Simulation summary

[G0W0@ωB97X-D3(BJ)//ωB97X-D3(BJ)] gaseous SiCl3(dmae), name: trichloro(2-dimethylaminoethoxy)silane (remark: not checked against measurements): binding energy of occupied level 22 (counted from the highest, with levels of like energy grouped) = 21.8 eV, binding energy of occupied level 23 (counted from the highest, with levels of like energy grouped) = 23.2 eV, binding energy of occupied level 24 (counted from the highest, with levels of like energy grouped) = 24.4 eV, binding energy of occupied level 25 (counted from the highest, with levels of like energy grouped) = 25.1 eV, binding energy of occupied level 26 (counted from the highest, with levels of like energy grouped) = 26.1 eV, binding energy of occupied level 27 (counted from the highest, with levels of like energy grouped) = 28.9 eV
[r2SCAN with half a core hole] amorphous indium-zinc oxide (1:5 In:Zn), O atom (neighbours Zn at 1.94 Å (which has 4 O), Zn at 2.02 Å (4 O), Zn at 2.10 Å (4 O), In at 2.11 Å (5 O)), defect-free, quenched sample 3, 1 eV broadening, energy scale calibrated to ZnO's measured peak (remark: such values missed their lab check; a learned potential made the glass): onset of the O K-edge absorption (where the cross-section reaches 0.25 Mb) = 531.22 eV, centroid of the O K-edge absorption (over 528 to 548 eV) = 538.52 eV, peak energy of the O K-edge absorption (1st of 3 peaks) = 532.6 eV, peak energy of the O K-edge absorption (2nd of 3 peaks) = 534.7 eV, peak energy of the O K-edge absorption (3rd of 3 peaks) = 538.9 eV
[r2SCAN on HSE06 geometries] cubic diamond (C), aluminum–vacancy pair (V_C–Al_C), charge -1, spin 1, about D3d symmetry, nucleus: C with 4 C at 1.52 to 1.55 Å, 1.52 Å from the atom with the most spin, mean of 6 alike (remark: in a test radical the isotropic part was over 25% off the all-electron value): isotropic ¹³C hyperfine coupling a = -4.54 MHz, axial ¹³C hyperfine coupling b (A∥ = a + 2b) = 0.42 MHz
[rev-vdW-DF2] OH-terminated α-Al2O3(0001) with 15.3 bridging OH nm⁻², band of the Al-O stretch of OH bonded to two Al (mixed with the symmetric Mo-F stretch of F bonded to Mo; 3 modes per cell) at the reacting site after the step O-H* + MoF6 → O-MoF5* + HF, 1.4 nm² cell (remark: such values missed their lab check in r2SCAN+rVV10; the product may have lower forms; less sure, as it couples to atoms that were held): harmonic wavenumber (intensity-weighted mean) = 680 cm-1
[LAK on r2SCAN geometries] cubic SiC (3C, F-43m) with 3.12% of the carbon atoms replaced by beryllium (1.5×10²¹ cm⁻³), periodic array of neutral dopants, at the undoped r2SCAN lattice, site symmetry -42m, no spin-orbit coupling (remark: not checked against measurements; another form is close in energy, and other methods may prefer it): shift of the conduction band edge on doping (aligned at the host's cores) = 0.086 eV, spectral weight kept by the conduction band edge = 96 %, share of the conduction band edge on Be = 1.7 %, spin splitting of the conduction band edge (minority minus majority) = 0.050 eV
[LAK on r2SCAN geometries] amorphous indium gallium zinc oxide with an atomic ratio of In:Ga:Zn = 1:1:2, In atom (bonded to 6 O; 3.23 Å from the defect) at an O vacancy with one H 2.1 Å away (charge -1; as H on metal; the missing O was bonded to 1 Ga and 3 Zn; the metals nearest to the vacant site are Ga at 1.5 Å, Zn at 1.7 Å, Zn at 1.8 Å, Zn at 2.0 Å and Zn at 3.3 Å) (remark: such values missed their lab check, which had only other elements; a learned potential made the glass; it may ionize in a larger cell; metals trap two of the electrons, and in HSE06 such forms are almost never as stable as charge +1): quadrupole coupling C_Q of ¹¹⁵In = 127 MHz
[LAK on r2SCAN geometries] amorphous indium gallium zinc oxide with an atomic ratio of In:Ga:Zn = 1:4:1, Ga atom (bonded to 4 O; 3.01 Å from the defect) at interstitial H (charge -1; as a hydroxyl; nearest metals Zn at 2.3 Å, Ga at 2.3 Å, In at 2.5 Å, Ga at 2.8 Å and Ga at 3.0 Å) (remark: such values missed their lab check; a learned potential made the glass; metals trap two of the electrons, and in HSE06 such forms are almost never as stable as charge +1): quadrupole coupling C_Q of ⁷¹Ga = 15.0 MHz
[PBEsol ΔSCF on r2SCAN geometries] zinc-blende GaAs (F-43m), Be on Ga's site next to Ga on As's site, charge -1, atom: Be with 3 As at 2.21 Å, part of the defect (remark: such values missed their lab check, which had only other elements; one k-point can split like atoms by about 0.3 eV; less sure, as charge may have moved towards the hole): core-level Be 1s binding-energy shift (relative to Be on Ga's site at charge -1) = 0.40 eV
[rev-vdW-DF2//r2SCAN+rVV10] α-cristobalite SiO2 cut along the (101) plane and hydroxylated to 4.9 Q³ Si–OH groups per nm², etch step (*NH)Si(CH3)3 + H2O(g) → *NH2 + Si(CH3)3(OH)(g) (H2O breaking the last Si-N back bond), 1.63 nm² cell (remark: not checked against measurements): adsorption energy before reaction (negative if bound) = -0.66 eV, reaction energy (from the separated reactants to the separated products) = 0.15 eV, reaction energy (from the separated reactants to the separated products, at the best site found) = -0.12 eV, reaction energy (from the separated reactants to the adsorbed products, before desorption) = -0.47 eV
[r2SCAN] wurtzite GaN, pair made of substitutional manganese on the gallium site and substitutional calcium on the gallium site (Mn_Ga–Ca_Ga), in its lowest form at each charge (remark: not checked against measurements): relaxation volume (charge 0) = 9.8 Å³, slope of the formation energy with tensile biaxial strain in the (001) plane (charge 0) = -258 meV/%, slope of the formation energy with tensile strain under uniaxial stress along [100] (charge 0, minimum over orientations) = -114 meV/%, slope of the formation energy with tensile strain under uniaxial stress along [100] (charge 0, maximum over orientations) = -73 meV/%
[r2SCAN+rVV10] single Ti atom adsorbed on Cu(100) at a biaxial strain of −1.5% (remark: this method missed its lab check on metal adatoms): adsorption energy from the free atom (negative if bound) = -3.460 eV
[RPBE] As dangling bond backed by two Ga and one As, near the Al2O3/As-terminated GaAs(001) interface, 1.6 Å into the GaAs from interface 2, the lower As-terminated (001) face of GaAs against Al2O3, total charge 0, reaction: As-H → H in one of that atom's back bonds (remark: one path at one site in one model; the bonds that change differ from those named; the reactants have a lower arrangement; not checked against measurements): forward barrier = 0.36 eV, reaction energy (final less initial state) = -0.62 eV
[r2SCAN ΔSCF on r2SCAN+rVV10 geometries] aminated monoclinic HfO2(001), with 3.8 bridging NH2 and 3.8 bridging OH per nm², surface Hf atom (bonded to 6 O; 1.7 Å below the adsorbate-free surface's top heavy atom) beside intact adsorbed Cl2, coverage 0.95 per nm² (remark: its lab check passed, but had no case like this; the surface is metastable, as it has a lower form; its calibration, in a metal, may not carry over; at best metastable, as a reacted form is lower; a bond of the surface opens; less sure for a transition metal in a compound): core-level Hf 4f7/2 binding energy (from the vacuum level of the adsorbate-free surface, calibrated to one measured line) = 20.89 eV
[DD-PBE0 on HSE06 geometries] Si-I, pair made of interstitial silicon and a substitutional bismuth dopant (Si_i–Bi_Si), charge 0, spin 1/2, about Cs symmetry, nucleus: Si with 4 Si at 2.35 to 2.43 Å, 3.24 Å from the atom with the most spin, mean of 2 alike (remark: the isotropic part lacks core polarization): isotropic ²⁹Si hyperfine coupling a = -79.4 MHz, axial ²⁹Si hyperfine coupling b (A∥ = a + 2b) = -1.56 MHz
[PBEsol] wz-AlN:Zn,Zr with 16.7% Zn and 16.7% Zr as percentages of all cation sites, (0001) film at +3% biaxial strain, one quasi-random Al32Zn8Zr8N48 cell, uniform polarization reversal through the layered hexagonal structure (remark: not checked against measurements): switching barrier = 120.7 meV per formula unit, energy of the reversed state relative to the start, with the dopants left in place = -6.5 meV per formula unit, spontaneous polarization (half the charge switched along c) = 99.0 μC/cm²
[PBEsol ΔSCF on r2SCAN+rVV10 geometries] clean W(110) surface, Ti atom (in C4H12N2Ti; bonded to 2 N, and to 3 W of the surface) of the adsorbed product of the step Ti(NMe2)3* → Ti(NMe2)2* + NMe2* (earlier: Ti(NMe2)4 dissociates at its bond to NMe2), coverage 0.88 per nm² (remark: not checked against measurements; the product may have lower forms; less sure for a transition metal in a compound): core-level Ti 2p3/2 binding-energy shift (relative to Ti bonded to 4 N in gaseous Ti(NMe2)4, after adding the adsorbate-free surface's work function) = -1.36 eV
[HSE06] C_O near the a-HfO2/a-In3GaZn2O8 interface, 2.5 Å into the amorphous In3GaZn2O8 from interface 1 (remark: one site in one model; a metastable level; the glass itself may hold the carrier; this method missed its lab check): transition level above valence band of amorphous In3GaZn2O8 (-1/-2) = 2.26 eV
[HISS] interstitial H in amorphous In-Sn-Zn oxide (In:Sn:Zn = 1:1:1) (remark: a learned potential made the glass; not checked against measurements; some of its traps are shallow in r2SCAN, and may ionise in a larger cell): standard deviation over sites of the energy as a hydroxyl beside two trapped electrons less that as a hydride (charge -1) = 0.87 eV
[r2SCAN] 2H-WS2 (P6_3/mmc), pair made of hydrogen at an interstitial site and substitutional molybdenum on the tungsten site (H_i–Mo_W), 2H polytype, at the measured lattice, charge 0, Cs symmetry, local vibrational mode: the 2nd highest of 4, a bend or wag of H across its bond to S: harmonic wavenumber = 680 cm-1, harmonic wavenumber (D in place of the defect's H) = 493 cm-1, harmonic wavenumber (³⁴S in place of ³²S at an S 1.40 Å from the defect's H) = 679 cm-1
[r2SCAN] Al substituting for Co at the coincidence interface of B20 CoSi(001) with Ti-terminated TiN(111), one solute atom per 1.15 nm², matched at 6:15 surface cells, rotated by 0°, TiN strained by 1.5% and -2.4% (remark: not checked against measurements; an idealized interface, with no sites tried inside the TiN; r2SCAN probably overstates its magnetism; the host has moments that may be an artifact; the interface was relaxed in a higher electronic state; the conductor would break within itself first): free-surface segregation energy from a substitutional site in bulk CoSi (negative if bound) (solute on the TiN fracture surface) = -0.29 eV
[optB88-vdW//rev-vdW-DF2] the reaction SiH3CH3* → CH3* + SiH3* on Si-terminated NbSi2(10-12) precovered with 13.7 Si per nm², 1.53 nm² cell (remark: the same calculation in rev-vdW-DF2 missed its lab check on clean surfaces' barriers; the layer has a lower arrangement that the search missed): activation barrier from the adsorbed reactant = 1.71 eV, energy of the transition state relative to the gas-phase reactant = 1.26 eV
[HSE06 ΔSCF on r2SCAN+rVV10 geometries] clean β-Si3N4(0001) surface, surface N atom (bonded to 2 Si, and to Cl of the adsorbate; 0.3 Å below the adsorbate-free surface's top heavy atom) beside reacted ClF3 (split into Cl (on N) and 3 × F (on Si)), coverage 0.67 per nm² (remark: its lab check passed, but had no case like this; the surface is metastable, as it has a lower form; other products may be lower): core-level N 1s binding energy (from the vacuum level of the adsorbate-free surface, calibrated to one measured line) = 404.57 eV, core-level N 1s binding-energy shift (relative to the substrate's own line) = 1.91 eV
[r2SCAN] amorphous In-Zn oxide (In:Zn = 1:3), In atom (bonded to 4 O; to 5 O without the defect; 2.60 Å from the defect) at an O vacancy (charge +2; the missing O was bonded to 1 In and 3 Zn; nearest metals Zn at 2.2 Å, Zn at 2.2 Å, In at 2.6 Å, Zn at 2.6 Å and Zn at 3.5 Å) (remark: not checked against measurements; a learned potential made the glass; without the cell's charged background, about 0.2 eV higher per unit of positive charge; with the core hole its sign may differ): initial-state In 1s binding-energy shift (relative to its element's mean in the defect-free film) = 0.51 eV, initial-state In 1s binding-energy shift (relative to the same atom without the defect) = 0.33 eV
[r2SCAN+rVV10//rev-vdW-DF2] the reaction Al(CH3)2BrCl* → Al(CH3)BrCl* + CH3* on Al-terminated D023-ZrAl3(110) (remark: this method puts whole depositions too far uphill): reaction energy (each species adsorbed separately) = -0.49 eV
[PW6B95-D3(BJ)//ωB97X-D3(BJ)] protonolysis channel of the gas-phase HfCl4 + CH3CH(CH3)OH reaction leading to Hf(CH3CH(CH3)O)Cl3 + HCl (remark: the same calculation in ωB97M-V missed its lab check on transition metals' reaction enthalpies): reaction enthalpy at 298 K = -9.2 kJ/mol
[HISS] extra Ag atom at an interstitial site near the amorphous Al2O3/amorphous InGa3Zn2O8 interface, 1.5 Å into the amorphous InGa3Zn2O8 from interface 2, bonded to 4 O at charge +3, bonded to 3 O + 1 Zn at charge +1 (remark: one site in one model; includes a wider rearrangement of the stack; the defect moves or rebonds away from this site; not converged with the cell's size): transition level above valence band of amorphous InGa3Zn2O8 (+3/+2) = 1.08 eV, transition level above valence band of amorphous InGa3Zn2O8 (+2/+1) = 1.31 eV
[RPBE on rescaled r2SCAN geometries] Rh (Fm-3m), decohesion at a (111) layer of hafnium atoms substituting for rhodium, 4.0 Hf per nm² or 1 per 4 primitive cells of the plane, neutral cell, cut between atomic planes 2.19 Å apart (remark: not checked against measurements; may be of another magnetic state): change in the rigid work of separation per Hf atom (from the pure crystal's) = 0.21 eV, peak traction (in rigid separation, estimated at r2SCAN's peak opening) = 28.9 GPa, relative change in the peak traction (from the pure crystal's, estimated at r2SCAN's peak opening) = -2.9 %
[optB88-vdW//rev-vdW-DF2] Ir(CH2CHCH2)(CO)3 on NH-precovered Ir(211) (7.7 NH/nm²), 1.82 nm² cell (remark: the same calculation in rev-vdW-DF2 missed its lab check on clean surfaces; an adsorbed state may be short-lived; it may split as it lands): adsorption energy (negative if bound) = -2.97 eV, change in adsorption energy from the clean surface (positive if weaker) = 0.87 eV
[r2SCAN+rVV10] a-Al3O3N, reaction Al-N + H2 → Al-H + H-N of one molecule with one Al-N bond, at one 2.04 Å bond picked for a low transition state, with the attacked Al bonded to 1 O and 3 N, and the leaving N to 4 Al at angles of 107°, 110° and 112° to the bond (remark: not checked against measurements; a learned potential made the glass; the search is unsure in glasses with a metal): energy of the molecule beside the bond before it reacts (relative to the free gas and the empty glass) = 0.67 eV
[rev-vdW-DF2//r2SCAN+rVV10] fluorinated bixbyite In2O3(111), with 10.1 F per nm², etch step *InF3 + HF(g) → *InF3-F + H (on 1 O) (HF splitting its H-F bond), at a site with one In that starts bonded to O at 2.09, O at 2.17, O at 2.29, F at 2.11, F at 2.16 and F at 2.24 Å, 1.78 nm² cell (remark: not checked against measurements; the surface has many forms, and lower ones may exist): adsorption energy before reaction (negative if bound) = -0.82 eV
[PBE0-D4//rev-vdW-DF2] solid W(C9H14N2)(CO)5 (C9H14N2 has SMILES C=CCN1[C-]=[N+](CC=C)CC1), molecular crystal, space group P21/c, 4 formula units per primitive cell (remark: the same calculation in rev-vdW-DF2 missed its lab check on differences between like compounds): static sublimation energy (no vibrations) = 121.7 kJ/mol, sublimation enthalpy at 298 K = 116.5 kJ/mol, D4 dispersion part of the static sublimation energy = 125.4 kJ/mol
[optB88-vdW//rev-vdW-DF2] the reaction TiCpCl* → Ti(Cp)* + Cl* on Si/Ti-terminated C54-TiSi2(131) (axes a < b < c) (remark: the same calculation in rev-vdW-DF2 missed its lab check): activation barrier from the adsorbed reactant = 1.10 eV